Computed values

crystal & system & method & result \\
\hline
GeBi2Te4 & neutral antisite Ge on the Te sublattice (Ge_Te) (next to 6 Bi) in a sheet, biaxial strain ε∥ = +3%, cell size 28 atoms & PBE & thickness t measured between outermost atomic centres 10.83 angstrom; average outward movement of the atoms coordinating the defect site -0.189 angstrom; max. displacement of host atoms 0.251 angstrom \\
Ge2SSe & neutral Se vacancy (V_Se) in a sheet, supercell of 32 atoms & PBE & thickness t measured between outermost atomic centres 2.569 angstrom; average outward movement of the atoms coordinating the defect site -0.447 angstrom; max. displacement of host atoms 0.677 angstrom \\
WTe2 & Ta substituting for W in a sheet, 14.3% Ta & PBEsol & thickness t measured between outermost atomic centres 3.696 angstrom; mean distance between the dopant and its 6 nearest neighbours 2.751 angstrom; relative variation of the area per atom 0.851 % \\
GST124 & neutral Ge vacancy (V_Ge) in a sheet, supercell of 28 atoms & r2SCAN & thickness t measured between outermost atomic centres 11.04 angstrom; average outward movement of the atoms coordinating the defect site -0.143 angstrom; max. displacement of host atoms 0.257 angstrom \\